Computed values

Calculations on trigonal InAl₃SbAs₃ [P3m1] (-3% biaxial strain in the (10-10) plane) with HSE (remark: without LO-TO splitting) yield a highest zone-center phonon frequency of 395 cm-1. Calculations on Ga2Al2As3Sb [Cmm2] (+2% uniaxial strain along [010]) with MACE-MPA-0 (machine-learned potential) (remark: without LO-TO splitting) yield a highest zone-center phonon frequency of 317 cm-1. Calculations on cubic MgTiCuZn [F4̄3m] with AM05 yield a volume of 14.9 Å³/atom. With r2SCAN+SOC, we obtain for Al4Sb3Se [Pmm2] a formation energy of -0.11 eV/atom. With PET-OMat-S (machine-learned potential), we obtain for ZrAgGa [Amm2] a volume of 18.5 Å³/atom. With GGA-PBEsol, we obtain for tetragonal Cu₂ZnHfS₄ [I4̄2m] (+0.8% biaxial strain in the (001) plane) an energy relative to the unstrained cell of 0.629 meV/atom and a mean in-plane stress, positive in tension of 0.656 GPa. With GGA-PBEsol, we obtain for cubic V₆NiPt [Pm3̄] (on the lattice of Ta6NiPt) a density of states within about 0.2 eV of the Fermi level of 1.785 states/eV per atom. With r²SCAN, we obtain for tetragonal Sc₂PN [P4/mmm] (at 1.5 GPa) a volume of 15.1 Å³/atom.